H-covered Si(100)-p(2×1) with all dimers doubly occupied (one H per dimer Si), surface Si atom (bonded to 3 Si, and to Al of the adsorbate; level with the adsorbate-free surface's top heavy atom) beside the adsorbed product of the step Si-H* + AlMe2(OiPr) → Si-AlMe(OiPr)* + CH4, adsorbate coverage of 0.85 per nm² by r2SCAN+rVV10 (remark: the product may have lower forms) -> shortest bond length Si-Si 2.36 Å, longest bond length Si-Si 2.42 Å, bond length Si-Al (to the adsorbate) 2.45 Å